Simulation summary

an extra Pt atom in amorphous Pd80Si20, relaxed from the largest voids, mean over sites by r2SCAN (remark: not checked against measurements; a learned potential made the glass; some hops end in hardly any well) => solution energy at the transition state of the lowest-barrier hop (bulk Pt reference) 1.31 eV